Computed values

Ge(111) surface with each topmost Ge atom bonded to one H atom, etch step (*Ge)GeH3 + *Ge-H → *Ge + *Ge + GeH4(g) (GeH4 leaving, with a neighbour's H; once the site has reacted with 2 H2), simulation box with 1.25 nm² in-plane area / transition-state theory on RPBE//r²SCAN+rVV10 (remark: r2SCAN+rVV10 missed its lab check on barriers) / log10 of the rate constant of crossing the barrier in s⁻¹ (25 °C) -0.3 / log10 of the rate constant of crossing the barrier in s⁻¹ (250 °C) 5.8 / log10 of the rate constant of crossing the barrier in s⁻¹ (600 °C) 9.0
β-Si$_3$N$_4$(10$\bar{1}$0) with a mixed termination of 4.5 NH$_2$ nm⁻² and 4.5 NH nm⁻², etch step (*N)SiF3 + HF(g) + H2O(g) → *NH + H2O(g) + SiF4(g) (HF breaking the last Si-N back bond, with H2O as the proton's relay; once the site has reacted with 2 HF; the site also has a dative bond to *NH2), simulation box with 1.32 nm² in-plane area / transition-state theory on HSE06-D3(BJ)//r²SCAN+rVV10 (remark: r2SCAN+rVV10 missed its lab check on barriers) / log10 of the rate constant of crossing the barrier in s⁻¹ (from the adsorbed state, 25 °C) -6.9 / log10 of the rate constant of crossing the barrier in s⁻¹ (from the adsorbed state, 250 °C) 1.3 / log10 of the rate constant of crossing the barrier in s⁻¹ (from the adsorbed state, 600 °C) 5.7
otherwise Cl-passivated Si(001)-(2 × 1) surface, reaction F* + H* → HF(g) (recombinative desorption) at the two atoms of one dimer (Si-F and Si-H), simulation box cross-sectional area: 2.36 nm2 / transition-state theory on HSE06-D3(BJ)//r²SCAN+rVV10 with a CCSD(T) cluster correction (remark: r2SCAN+rVV10 missed its lab check on barriers; the products lie above the transition state; the saddle may be that of another motion) / log10 of the rate constant of crossing the barrier in s⁻¹ (400 °C) -7.6 / log10 of the rate constant of crossing the barrier in s⁻¹ (600 °C) -2.5 / log10 of the rate constant of crossing the barrier in s⁻¹ (800 °C) 0.6 / log10 of the rate constant of crossing the barrier in s⁻¹ (1000 °C) 2.8
α-cristobalite SiO$_2$(101) surface with a single-silanol density of 4.9 nm⁻², reaction Fe(CO)5 → Fe(CO)4* + CO (neutral ligand's displacement), slab model with a 1.63 nm² lateral cell / transition-state theory on rev-vdW-DF2//r²SCAN+rVV10 (remark: not checked against measurements) / log10 of the rate constant of crossing the barrier in s⁻¹ (from the adsorbed state, 300 °C) 0.0 / log10 of the rate constant of crossing the barrier in s⁻¹ (from the adsorbed state, 400 °C) 2.0
hydroxylated m-ZrO$_2$(001), OH_br density = 7.5 nm⁻² (br = bridging), reaction O-H* + AlCl3 → O-AlCl2* + HCl (first ligand exchange), slab model with a 1.07 nm² lateral cell / transition-state theory on rev-vdW-DF2//r²SCAN+rVV10 (remark: r2SCAN+rVV10 missed its lab check on barriers; a higher saddle may lie on the way; a lower path may exist) / log10 of the rate constant of crossing the barrier in s⁻¹ (from the adsorbed state, 100 °C) 4.5 / log10 of the rate constant of crossing the barrier in s⁻¹ (from the adsorbed state, 200 °C) 6.6 / log10 of the rate constant of crossing the barrier in s⁻¹ (from the adsorbed state, 300 °C) 7.9 / log10 of the rate constant of crossing the barrier in s⁻¹ (from the adsorbed state, 400 °C) 8.8
hydroxylated α-Al2O3(0001), with 15.3 bridging OH per nm², reaction O-AlMeCl* + O3 → O-AlCl(CH2-OOOH)* (oxidant's insertion; following O-H* + AlMe2Cl → O-AlMeCl* + CH4; the grafted Al is bonded to one O and two OH of the surface), 1.37 nm² cell / transition-state theory on rev-vdW-DF2//r²SCAN+rVV10 (remark: not checked against measurements; a barrierless path may exist; one determinant describes ozone poorly) / log10 of the rate constant of crossing the barrier in s⁻¹ (from the adsorbed state, 300 °C) 8.8 / log10 of the rate constant of crossing the barrier in s⁻¹ (from the adsorbed state, 400 °C) 9.4
OH-terminated β-Ga$_2$O$_3$(010) with 5.8 terminal OH/nm² plus 5.8 bridging OH/nm², reaction O-H* + Ti(OiPr)4 → O-Ti(OiPr)3* + iPrOH (first ligand exchange), slab model with a 1.37 nm² lateral cell / transition-state theory on HSE06-D3(BJ)//r²SCAN+rVV10 (remark: r2SCAN+rVV10 missed its lab check on barriers; crowded by its periodic images; the products lie above the transition state) / log10 of the rate constant of crossing the barrier in s⁻¹ (from the adsorbed state, 100 °C) 11.7 / log10 of the rate constant of crossing the barrier in s⁻¹ (from the adsorbed state, 200 °C) 11.9 / log10 of the rate constant of crossing the barrier in s⁻¹ (from the adsorbed state, 300 °C) 12.1 / log10 of the rate constant of crossing the barrier in s⁻¹ (from the adsorbed state, 400 °C) 12.2
bare wurtzite ZnO(10-10), reaction AlMe2(OiPr) → AlMe(OiPr)* + Me* (dissociative adsorption), 1.34 nm² cell / transition-state theory on RPBE//r²SCAN+rVV10 (remark: r2SCAN+rVV10 missed its lab check on barriers) / log10 of the rate constant of crossing the barrier in s⁻¹ (from the adsorbed state, 100 °C) 10.1 / log10 of the rate constant of crossing the barrier in s⁻¹ (from the adsorbed state, 200 °C) 10.5 / log10 of the rate constant of crossing the barrier in s⁻¹ (from the adsorbed state, 300 °C) 10.9 / log10 of the rate constant of crossing the barrier in s⁻¹ (from the adsorbed state, 400 °C) 11.1